Calculated properties

WC run on PPdY [P63/mmc, no. 194], under biaxial strain of +3% in the (0001) plane (remark: doubtful: the average over energy may be far from the value at the Fermi level itself, and can even change the other way) finished: density of states N(E) averaged over approximately EF ± 0.2 eV = 0.368 states/eV per atom
DFT-PBEsol run on Ti3Mo2Co [P4/mmm] finished: ΔHf = -0.19 eV atom⁻¹
SCAN run on Mg4O5Zn [I4/m, no. 87], under biaxial strain of +1.5% in the (100) plane finished: calculated smallest direct gap = 4.502 eV
rVV10 run on F2OSn2 [C2/m, no. 12] (remark: without LO-TO splitting) finished: ω_max(Γ) = 587 cm-1
r²SCAN+D3(BJ) run on P2Te [P21/m, no. 11] finished: avg. NN distance at the Te site (2 neighbors) = 2.525 Å
DFT-r2SCAN run on CsCl-type ZnZr finished: calculated bandgap = 0.00 eV
HISS+SOC run on BeCdSe2 [Pmn21, no. 31] finished: lowest optical-branch frequency at the BZ center (negative for an imaginary mode) = 45.32 cm-1
PET-OMat-S+D3(BJ) (machine-learned potential) run on S4TeZr [P2/m, no. 10], +3.6% shear, axes [100] and [010] finished: energy relative to the unstrained structure = 0.887 meV atom⁻¹, tangential stress = 0.343 GPa